Calculated properties

Crystal, Symmetry, Case, Theory, Remark, Result
double perovskite ReMnCa₂O₆, #14, -, r2SCAN+U, -, Fermi-level DOS including spin-orbit effects 0.06 per eV per atom
PbBi2Nb2O9, Cmc21, -, r²SCAN, -, electronic part of the relative permittivity (εel) 5.83; lattice contribution to the permittivity ε_latt 78.8; n 2.41; birefringence δ 0.060; sub-gap reflectivity R 0.172; optical polarizability 29.1 Å³ per formula unit
rhombohedral silver ruthenium oxide (AgRuO₃), #148, -, r²SCAN, -, pressure coefficient of the highest-frequency mode 2.3 cm-1/GPa; γi of the highest-frequency mode 0.38; minimum phonon Gruneisen parameter with a low-frequency cutoff of 50 cm-1 0.15; elastic bulk modulus 102 GPa
CoIn3, P42/mnm, electrons, r2SCAN with spin–orbit coupling, "The undoped crystal's own electrons and holes change the coefficient by 10 μV/K or more up to 10²¹ per cm³ at 300 K, up to 10²¹ at 600 K and up to 10²¹ at 900 K, and the second set's often at heavier doping and lower temperature too. Those values hang on the overlap, and on giving electrons and holes the same relaxation time", thermopower at 600 K for a doping level of 1e+18 cm⁻³ -21 μV K⁻¹; thermopower at 600 K for a doping level of 1e+19 cm⁻³ -21 μV K⁻¹; thermopower at 600 K for a doping level of 1e+20 cm⁻³ -21 μV K⁻¹; thermopower at 600 K for a doping level of 1e+21 cm⁻³ -30 μV K⁻¹
orthorhombic strontium hafnium sulfide (Sr₂HfS₄), #55, -, r2SCAN+rVV10, -, S a-axis RMS displacement at 298 K 0.090 Å; root mean square displacement (RMSD) of S along the crystallographic b axis at 298 K 0.091 Å; root-mean-square displacement of sulfur along the c axis at 298 K 0.087 Å
orthorhombic lanthanum molybdenum oxide (LaMoO₄), #63, -, r2SCAN+U, -, average on-site force constant of La 179 N/m; average on-site force constant of Mo 620 N/m; average on-site force constant of O 199 N/m
Lu2Mo3O12, C2/c, -, HSE06, -, electronic part of the relative permittivity (εel) 4.02; n 2.00; birefringence δ 0.054; sub-gap reflectivity R 0.112; optical polarizability 26.2 Å³ per formula unit
orthorhombic Sc₅As₄S, #71, -, r²SCAN, -, volume 20.0 Å^3/atom